Calculated properties

Q: What does r2SCAN+rVV10 shifted to the HSE06 gap give for Na2AcScTe4 (P2/m)?
A: The theoretical blueshift of the absorption onset from the bandgap is 0.58 eV, the energy at which direct absorption first reaches 10 per micrometre is 2.56 eV, the direct absorption coefficient at 589 nm is 0.36 per μm and the photovoltaic efficiency limit of a 0.5 μm film from direct optical transitions is 14.6 %.

Q: What does r2SCAN+rVV10 shifted to the HSE06 gap give for AgInTeSe (I212121)?
A: The theoretical blueshift of the absorption onset from the bandgap is 0.06 eV, the energy at which direct absorption first reaches 10 per micrometre is 2.22 eV, the direct absorption coefficient at 589 nm is 8.6 per μm and the photovoltaic efficiency limit of a 0.5 μm film from direct optical transitions is 28.9 %.

Q: What does r2SCAN+rVV10 shifted to the HSE06 gap give for BaCu2ZrSe4 (I222)?
A: The theoretical blueshift of the absorption onset from the bandgap is 0.24 eV, the energy at which direct absorption first reaches 10 per micrometre is 2.54 eV, the direct absorption coefficient at 589 nm is 2.8 per μm and the photovoltaic efficiency limit of a 0.5 μm film from direct optical transitions is 18.8 %.

Q: What does r2SCAN+rVV10 shifted to the HSE06 gap give for CsRbK4Bi2 (P-6m2)?
A: The theoretical blueshift of the absorption onset from the bandgap is 0.26 eV, the energy at which direct absorption first reaches 10 per micrometre is 1.56 eV, the direct absorption coefficient at 589 nm is 29 per μm and the photovoltaic efficiency limit of a 0.5 μm film from direct optical transitions is 1.6 %.

Q: What does r2SCAN+rVV10 shifted to the HSE06 gap give for SrAs (Immm)?
A: The theoretical blueshift of the absorption onset from the bandgap is 0.91 eV, the energy at which direct absorption first reaches 10 per micrometre is 2.48 eV, the direct absorption coefficient at 589 nm is 5.0 per μm and the photovoltaic efficiency limit of a 0.5 μm film from direct optical transitions is 4.5 %.

Task: estimate the r2SCAN shifted to the HSE06 gap result for CuCoGeS4 (Imma).
Answer: theoretical blueshift of the absorption onset from the bandgap 0.18 eV, energy at which direct absorption first reaches 10 per micrometre 1.77 eV, direct absorption coefficient at 589 nm 24 per μm and photovoltaic efficiency limit of a 0.5 μm film from direct optical transitions 23.8 %

Task: estimate the r2SCAN+U shifted to the HSE06 gap result for Bi2NiGaO6 (R3).
Answer: theoretical blueshift of the absorption onset from the bandgap 0.27 eV, energy at which direct absorption first reaches 10 per micrometre 1.34 eV, direct absorption coefficient at 589 nm 22 per μm and photovoltaic efficiency limit of a 0.5 μm film from direct optical transitions 24.2 %

Task: estimate the r2SCAN+rVV10 shifted to the HSE06 gap result for Cs2MgPu2S6 (C2/m).
Answer: theoretical blueshift of the absorption onset from the bandgap 0.19 eV, energy at which direct absorption first reaches 10 per micrometre 2.06 eV and photovoltaic efficiency limit of a 0.5 μm film from direct optical transitions 21.5 %

Task: estimate the r2SCAN+U shifted to the HSE06 gap result for CePaMoO6 (P-31c).
Answer: theoretical blueshift of the absorption onset from the bandgap 0.14 eV, energy at which direct absorption first reaches 10 per micrometre 1.59 eV, direct absorption coefficient at 589 nm 35 per μm and photovoltaic efficiency limit of a 0.5 μm film from direct optical transitions 24.7 %

Q: What does r2SCAN shifted to the HSE06 gap give for Ba2Pb (Pnma)?
A: The theoretical blueshift of the absorption onset from the bandgap is 0.05 eV, the energy at which direct absorption first reaches 10 per micrometre is 1.15 eV, the direct absorption coefficient at 589 nm is 60 per μm and the photovoltaic efficiency limit of a 0.5 μm film from direct optical transitions is 7.5 %.

Task: estimate the r2SCAN shifted to the HSE06 gap+SOC result for Cs2KPb2Cl7 (I4/mmm).
Answer: theoretical blueshift of the absorption onset from the bandgap 0.00 eV, energy at which direct absorption first reaches 10 per micrometre 3.51 eV, direct absorption coefficient at 589 nm 0.00 per μm and photovoltaic efficiency limit of a 0.5 μm film from direct optical transitions 18.0 %

Task: estimate the r2SCAN+rVV10 shifted to the HSE06 gap result for NaGaBr2 (P4/mmm).
Answer: theoretical blueshift of the absorption onset from the bandgap 0.07 eV, energy at which direct absorption first reaches 10 per micrometre 2.90 eV, direct absorption coefficient at 589 nm 2.0 per μm and photovoltaic efficiency limit of a 0.5 μm film from direct optical transitions 23.1 %

Task: estimate the r2SCAN shifted to the HSE06 gap+SOC result for PbSe (Cmcm).
Answer: theoretical blueshift of the absorption onset from the bandgap 0.06 eV, energy at which direct absorption first reaches 10 per micrometre 1.37 eV, direct absorption coefficient at 589 nm 37 per μm and photovoltaic efficiency limit of a 0.5 μm film from direct optical transitions 26.1 %

Q: What does r2SCAN shifted to the HSE06 gap give for Ba2Si (Pnma)?
A: The theoretical blueshift of the absorption onset from the bandgap is 0.05 eV, the energy at which direct absorption first reaches 10 per micrometre is 1.22 eV, the direct absorption coefficient at 589 nm is 60 per μm and the photovoltaic efficiency limit of a 0.5 μm film from direct optical transitions is 5.0 %.

Task: estimate the r2SCAN shifted to the HSE06 gap result for RbHgF4 (C2/c).
Answer: theoretical blueshift of the absorption onset from the bandgap 0.01 eV, energy at which direct absorption first reaches 10 per micrometre 2.35 eV, direct absorption coefficient at 589 nm 0.00 per μm and photovoltaic efficiency limit of a 0.5 μm film from direct optical transitions 4.9 %

Q: What does r2SCAN shifted to the HSE06 gap give for orthorhombic BaZn2As2?
A: The theoretical blueshift of the absorption onset from the bandgap is 0.66 eV, the energy at which direct absorption first reaches 10 per micrometre is 1.93 eV, the direct absorption coefficient at 589 nm is 14 per μm and the photovoltaic efficiency limit of a 0.5 μm film from direct optical transitions is 14.9 %.